DFT results

tetragonal Sc2Rh5B2As (space group P4/mbm) by r2SCAN → plasma frequency 3.69 eV, vF,rms 5.48 ×10⁵ m/s, bulk resistivity × electron mean free path 20.9 ×10⁻¹⁶ Ω m², smallest principal plasma frequency 1.96 eV, ħω_p (max) 5.77 eV, ρ0λ along the best axis 8.82 ×10⁻¹⁶ Ω m²